Computed values

With r²SCAN, we obtain for phosphorus on the indium site near the HfO2/InP(001) interface (In-terminated InP) (3.6 Å into the InP from interface 1, the upper cation-terminated (001) face of InP against HfO2, at a site bonded to 4 P) (remark: one site in one model; shallow levels aren't counted; includes a wider rearrangement of the stack; its depth differs with its charge) a most stable defect charge state with the Fermi energy at the valence-band maximum of InP of 2 e and a stable charge state for the Fermi level at the InP conduction band minimum of 0.00 e.
With r²SCAN, we obtain for the dangling orbital on indium coordinated by two P and one O in the vicinity of the interface that Al2O3 forms with the In-terminated (001) surface of InP (0.4 Å into the InP from interface 1, the upper cation-terminated (001) face of InP against Al2O3) (remark: one site in one model; shallow levels aren't counted; includes a wider rearrangement of the stack) a most stable defect charge state with the Fermi energy at the valence-band maximum of InP of 1 e and a stable charge state for the Fermi level at the InP conduction band minimum of 0.00 e.